Computed values

1. V_O + H near the interface of a-SiO2 on a-InGaZnO4 (model 2), 0.5 angstroms inside the SiO2 (amorphous) from interface 2: HSE06 (remark: one site in one model) net magnetic moment (spin only) in charge state +1 0.00 Bohr magnetons, nearest-neighbor distance of the H atom, to Si, charge state +1 1.477 angstrom, net atomic charge on the H atom from IAO population analysis, charge state +1 -0.23 e